DFT results

## Mn4YLaSi4 in P4/mmm, Re-on-Mn substitution, 1 in 12
DFT (r2SCAN) results
substitution energy: -0.2 eV

## SnSi3 in Pm, Sb substituting for Sn (site 3 of 3), 1 in 6
DFT (r2SCAN) results
substitution energy: 0.3 eV

## PtNb2Si2 in P4/mbm, Au-on-Pt substitution, 1 in 6
DFT-PBEsol results
substitution energy: 1.5 eV

## HgZn5Se6 in P1, Cu substituting for Zn (site 1 of 5), 1 in 20
PET-MAD-S 1.6 (machine-learned potential) results
substitution energy: 1.5 eV

## TiMn2Ge in Fm-3m, Mg substituting for Ti, 1 in 8
PET-OMat-S (machine-learned potential) results
substitution energy: 2.3 eV

## CoFe5Ge6 in P2/m, Si-on-Ge substitution (next to 2 Co and 4 Fe), 1 in 12
DFT-PBEsol results
substitution energy: -0.5 eV

## YLaSeS in R3m, In-on-Y substitution, 1 in 7
hybrid DFT (HSE06) results
substitution energy: 3.4 eV

## Sc2ZnGa in P4/mmm, Pb substituting for Ga, 1 in 8
r2SCAN+SOC results
substitution energy: 0.7 eV

## YGaAl2 in P4/mmm, Sn substituting for Al, 1 in 16
DFT (r2SCAN) results
substitution energy: 0.2 eV

## Zr5Te4 in I4/m, Cd-on-Zr substitution (12-fold site), 1 in 15
DFT (LDA) results
remark: doubtful: it includes the strain energy of another functional's geometry
substitution energy: 0.9 eV

## CdI2-type SiS2 in P-3m1, Fe-on-Si substitution, 1 in 9
vdW-DF-cx results
remark: doubtful: it includes the strain energy of another functional's geometry
substitution energy: 0.7 eV

## Mo3TaS6Se2 in P-6m2, Cl-on-S substitution (site 3 of 3), 1 in 18
PET-MAD-S 1.6 (machine-learned potential) results
remark: doubtful: it includes the strain energy of another functional's geometry
substitution energy: 0.5 eV

## Fe3MnSi4 in R3, Cr-on-Fe substitution, 1 in 12
DFT-PBEsol results
substitution energy: 0.6 eV

## Pb3Zr5As in P63/mcm, Zn-on-As substitution, 1 in 4
PET-MAD-S 1.6 (machine-learned potential) results
substitution energy: 1.4 eV

## pyrochlore-type In2Si2O7, Re-on-In substitution, 1 in 8
SevenNet-0 (machine-learned potential) results
substitution energy: 3.0 eV

## B2 AlNi, Si-on-Ni substitution, 1 in 16
DFT (LDA) results
remark: doubtful: it includes the strain energy of another functional's geometry
substitution energy: 2.2 eV

## CsYbCl3 in R-3m, K substituting for Cs, 1 in 7
DFT (r2SCAN) results
substitution energy: 0.6 eV

## Zn2CdMgS4 in I-42m, Cl-on-S substitution, 1 in 20
hybrid DFT (HSE06) results
substitution energy: 1.6 eV

## Bi2SnY4 in I-42d, Pb-on-Sn substitution, 1 in 4
DFT (r2SCAN) results
substitution energy: 0.3 eV

## NbAs2 in C2/m, Li-on-As substitution (8-fold site), 1 in 24
hybrid DFT (HSE06) results
substitution energy: 2.5 eV

## Bi2YbO4I in P4/mmm, S-on-O substitution, 1 in 16
MACE-MPA-0 (machine-learned potential) results
substitution energy: 2.0 eV

## AlScLa2O6 in P21/c, Ca-on-Sc substitution, 1 in 4
hybrid DFT (HSE06) results
remark: doubtful: it includes the strain energy of another functional's geometry
substitution energy: 6.0 eV

## h-Al2Ti, Mn-on-Al substitution (site 1 of 3), 1 in 24
DFT-PBEsol results
substitution energy: 0.6 eV

## MgZr2In in P4/mmm, Zn substituting for Mg, 1 in 8
DFT (r2SCAN) results
substitution energy: -0.3 eV

## Fe3Al in Fm-3m, Ge substituting for Al, 1 in 8
PET-OMat-S (machine-learned potential) results
substitution energy: 0.2 eV

## In3Au2Pd3 in P63/mcm, Ag-on-Au substitution, 1 in 8
DFT (r2SCAN) results
substitution energy: 0.1 eV

## FeSeS in P21/c, Cl-on-S substitution, 1 in 8
r2SCAN+rVV10 results
remark: doubtful: it includes the strain energy of another functional's geometry
substitution energy: 1.1 eV

## SnCa2O4 in Pbam, Mn-on-Ca substitution, 1 in 8
DFT (r2SCAN) results
substitution energy: 3.1 eV

## Hf2NbPd9 in P4/mmm, Mo substituting for Hf, 1 in 4
DFT (r2SCAN) results
substitution energy: 3.1 eV

## D0c AlPt3, Au-on-Pt substitution (site 1 of 2), 1 in 24
DFT-PBEsol results
substitution energy: 0.5 eV

## Al2IrLa in R3m, Co-on-Ir substitution, 1 in 16
PET-OMat-S (machine-learned potential) results
substitution energy: 1.4 eV

## chalcopyrite SnZnP2, Sc-on-Zn substitution, 1 in 10
DFT (r2SCAN) results
substitution energy: -0.2 eV